First-principles data

At the PBEsol level, monoclinic Cs2BaMg2S4 (space group C2/m, No. 12) shows a polycrystalline shear modulus in the Voigt-Reuss-Hill approximation of 13.34 GPa, an E_VRH of 33.31 GPa, a Poisson's ratio from the Hill-averaged bulk and shear moduli of 0.249, a longitudinal sound speed in the polycrystalline material of 3.375 km s⁻¹ and a polycrystalline shear wave velocity of 1.952 km s⁻¹.